Computed values

[r2SCAN+rVV10] LiCd₂AlTe₄ (space group Pmn2₁, no. 31): static dielectric constant = 9.0